With DFT (r2SCAN), we obtain for orthorhombic HgZn$_{2}$STe$_{2}$ (space group #44) an electron band mass of 0.08 m0.
With EAM (force field), we obtain for rhombohedral Al$_{3}$AuZr$_{2}$ (space group #166) a bulk elastic modulus of 114 GPa.
With optPBE-vdW, we obtain for Ca2Pd3Si (space group R-3m) a DOS near E$_{F}$ (about ±0.2 eV) of 0.317 states/eV per atom.
Calculations on tetragonal W$_{4}$GeSi$_{7}$ (space group #99) with DFT (PBEsol) (remark: without LO-TO splitting) yield a maximum zone-center phonon frequency (no LO-TO splitting) of 436 cm^-1.
With DFT (LDA), we obtain for orthorhombic InKH$_{2}$ (space group #63) a theoretical bandgap energy of 1.24 eV.
With hybrid DFT (HSE06), we obtain for monoclinic TiHfMg$_{2}$N$_{4}$ (space group #10) (uniaxial strain ε = +1.5% along [001]) a distance from magnesium to the furthest atom in its first coordination sphere of 2.294 Å and a mean strain normal to the load axis of -0.251 %.
With hybrid DFT (HSE06), we obtain for hexagonal Ag$_{3}$Ru (space group #187) (at the lattice parameters of RuRh$_{3}$) (remark: doubtful) a magnetic moment of 0.29 μB per atom.
Calculations on cubic Ir$_{6}$Hf$_{2}$C (space group #225) with DFT (PBEsol) yield a DOS near E$_{F}$ (about ±0.2 eV) of 0.407 states/eV per atom, a polycrystalline shear modulus in the Voigt-Reuss-Hill approximation of 158.8 GPa, an aggregate Young's modulus Y (VRH) of 407.0 GPa, an elastic stiffness coefficient c$_{11}$ of 495.8 GPa, an elastic stiffness coefficient c$_{12}$ of 217.8 GPa and an elastic stiffness coefficient c$_{44}$ of 173.6 GPa.
With DFT (PBEsol), we obtain for orthorhombic FeCaSrBaO$_{5}$ (space group #44) (at a pressure of 4 GPa) a V/N of 13.1 Å³/atom.
Calculations on Sr3AlO (space group Pm-3m) with SevenNet-l3i5 (machine-learned potential) yield a V/N of 28.1 Å³/atom.
Calculations on Cu3NiAl8 (space group Pm-3m) with DFT (r2SCAN) yield a crystallographic density D$_{x}$ of 4.147 g/cm3, a mean nearest-neighbour distance of 2.443 Å, a cell length a of 5.711 Å and an average distance from the Cu site to its 8 nearest neighbors of 2.488 Å.
Calculations on trigonal As$_{3}$GaN$_{4}$ (space group #156) with DFT (PBEsol) yield a lowest q = 0 optical phonon frequency ν$_{opt}$ (minus sign if imaginary) of -111.2 cm^-1.
Calculations on rhombohedral Al$_{2}$CuNiPt$_{2}$ (space group #160) with hybrid DFT (HSE06) yield a heat of formation of -0.45 eV/atom.
Calculations on rhombohedral Al$_{2}$Ga$_{2}$BP$_{5}$ (space group #160) (biaxially strained by +1.5% in the (10$\bar{1}$0) plane) with GFN1-xTB (tight binding) yield a V/N of 20.4 Å³/atom.
With GFN1-xTB (tight binding), we obtain for tetragonal Ga$_{4}$P$_{2}$AsSb (space group #121) a bulk elastic modulus of 63 GPa.
Calculations on tetragonal TiZnN$_{2}$ (space group #122) with DFT (LDA) yield a theoretical bandgap energy of 1.56 eV.